Simulation summary

Formula	System	Functional	Remark	Transition level above valence band of Si0.5Ge0.5 (+2/+1) [eV]	Transition level above valence band of Si0.5Ge0.5 (+1/0) [eV]
regular Si-Si bond with added H and OH near the interface of SiO2 on Si0.5Ge0.5(001) strained to Si	at a depth of 1.6 Å in the Si0.5Ge0.5 from interface 1	r²SCAN	one site in one model; one charge is only metastable; a lower structure may be missing; its rebonding leaves an atom further out short of a bond; its depth differs with its charge; the same calculation in HSE06 missed its lab check	-0.67	-0.85